{"compound": "tetragonal In3Rb2", "space_group": "I4/mmm, #139", "method": "r²SCAN", "nearest neighbours (In–In) [Å]": 2.83, "nearest neighbours (Rb–Rb) [Å]": 3.49, "nearest neighbours (Rb–In) [Å]": 3.83}
{"compound": "monoclinic C9H17NO3", "space_group": "P2_1, #4", "method": "r2SCAN+rVV10", "mean Bader basin volume (C) [Å³]": 7.8, "mean Bader basin volume (H) [Å³]": 6.1, "mean Bader basin volume (O) [Å³]": 16.8, "mean Bader basin volume (N) [Å³]": 12.7}
{"compound": "Rb2MoSe4", "space_group": "Pnma", "method": "r2SCAN+rVV10", "mean Bader charge (Rb) [e]": 0.82, "mean Bader charge (Mo) [e]": 1.31, "mean Bader charge (Se) [e]": -0.74}
{"compound": "tetragonal PbBa5P2", "space_group": "I4/mcm, #140", "method": "r2SCAN+rVV10", "volume [Å³ per atom]": 38.2}